{"compound": "the gas-phase dissociative ionization e⁻ + GaCpMe2 → GaMe2⁺ + Cp + 2 e⁻", "method": "r2SCAN-D4//ωB97X-D3(BJ)", "remark": "not checked against measurements", "thermochemical threshold energy at 0 K [eV]": 8.83}
{"compound": "gas-phase dissociative ionization e⁻ + pyrrolidine → C4H8N (SMILES [CH]1CCCN1) + H⁺ + 2 e⁻", "method": "B2GP-PLYP-D3(BJ)//ωB97X-D3(BJ)", "remark": "this method's mean absolute error is over its lab check's limit", "thermochemical threshold energy at 0 K [eV]": 17.29}